{"compound": "O vacancy near the interface between amorphous HfO2 and monolayer MoS2, HfO2 on top", "system": "1.6 Å into the amorphous HfO2 from interface 2, total charge 0, reaction: the O vacancy + H2 → 2 H on its cations", "method": "r2SCAN+rVV10 + harmonic transition-state theory", "remark": "one path at one site in one model; a lower spin state wasn't relaxed; only H's modes are counted; no tunnelling; not checked against measurements", "hydrogen-to-deuterium isotope effect on the backward reaction rate at 125 °C": 1.9, "hydrogen-to-deuterium isotope effect on the backward reaction rate at 400 °C": 1.6}
{"compound": "reaction MoH2Cp2* → MoHCp2* + H* on Mo(110) precovered with 1.1 (Cp) per nm²", "system": "A = 1.75 nm²", "method": "harmonic transition-state theory on RPBE//rev-vdW-DF2", "remark": "an adsorbate's ring lies on the surface, and has nearly left its metal; it may split as it lands; may be too fast, as any rise to the separated fragments isn't counted", "log10(k_f/s⁻¹) at 200 °C": 12.1}